DFT results

1. MnP-structured NiSi(010) dosed with 7.9 O atoms per nm² at random positions and annealed, averaged over 2 configurations, surface cell area 114 Å²: r2SCAN mean Ni-O bond length between added atoms and the substrate 2.01 Å, mean Si-O bond length between added atoms and the substrate 1.67 Å